- SrAuF4 (strontium gold fluoride) (I4/mcm): r²SCAN maximum integrated spin magnetization within an atomic sphere 0.59 μB, altermagnetic stabilisation energy, min E_other − min EAM -4.2 meV per magnetic atom
- EuAg2Si2 (europium silver silicide) (I4/mmm): r²SCAN maximum integrated spin magnetization within an atomic sphere 6.75 μB
- LiEuGe2 (lithium europium germanide) (Pnma): r²SCAN maximum integrated spin magnetization within an atomic sphere 6.76 μB, altermagnetic stabilisation energy, min E_other − min EAM -0.9 meV per magnetic atom
- GdSbO4 (P2_1/c): r²SCAN maximum integrated spin magnetization within an atomic sphere 6.85 μB, altermagnetic stabilisation energy, min E_other − min EAM -0.1 meV per magnetic atom